Simulation summary

Formula, Space group, Method, Result
Sr8PtBi5, I-4, r2SCAN+rVV10, density 6.49 g/cm^3; energy relative to the most stable decomposition products 66 meV atom⁻¹; cohesive energy 3.49 eV/atom; Fermi-level density of states 0.59 per eV per atom
AuBa2O3, "Immm, no. 71", r2SCAN+rVV10, density 7.92 g/cm^3; energy relative to the most stable decomposition products 54 meV atom⁻¹; cohesive energy 4.87 eV/atom; Fermi-level density of states 0.07 per eV per atom
CdHgMg2Se4, "I-42m, no. 121", r2SCAN+rVV10, density 5.16 g/cm^3; energy relative to the most stable decomposition products 23 meV atom⁻¹; cohesive energy 3.01 eV/atom
WNbB, "Fmmm, no. 69", DFT (r2SCAN), density 12.33 g/cm^3; energy relative to the most stable decomposition products 148 meV atom⁻¹; cohesive energy 7.29 eV/atom; Fermi-level density of states 0.26 per eV per atom
TaCuS3, "P-1, no. 2", DFT (r2SCAN), density 5.88 g/cm^3; energy relative to the most stable decomposition products 53 meV atom⁻¹; cohesive energy 5.01 eV/atom
Bi6Rh6NiMg4, "Im-3m, no. 229", r2SCAN+rVV10, density 10.37 g/cm^3; energy relative to the most stable decomposition products 119 meV atom⁻¹; cohesive energy 3.89 eV/atom; Fermi-level density of states 0.33 per eV per atom
Mo2Ra3O9, "R-3m, no. 166", r2SCAN+U, density 8.02 g/cm^3; energy relative to the most stable decomposition products 37 meV atom⁻¹
HfIn2HgS6, "I41/amd, no. 141", r2SCAN+rVV10, density 5.65 g/cm^3; cohesive energy 4.06 eV/atom
MgSrSbCl, "P4/nmm, no. 129", r2SCAN+rVV10, density 4.03 g/cm^3; energy relative to the most stable decomposition products 41 meV atom⁻¹; cohesive energy 3.61 eV/atom
Ta2Ni3Pd3, P21/m, DFT (r2SCAN), density 12.98 g/cm^3; energy relative to the most stable decomposition products 55 meV atom⁻¹; cohesive energy 5.63 eV/atom; Fermi-level density of states 0.34 per eV per atom
AlPt5Pa, "P4/mmm, no. 123", DFT (r2SCAN), density 17.03 g/cm^3; energy relative to the most stable decomposition products 4 meV atom⁻¹; cohesive energy 6.49 eV/atom; Fermi-level density of states 0.35 per eV per atom
CrZr2VN4, R-3m, DFT (r2SCAN), density 6.69 g/cm^3; energy relative to the most stable decomposition products 79 meV atom⁻¹; cohesive energy 6.29 eV/atom; Fermi-level density of states 0.15 per eV per atom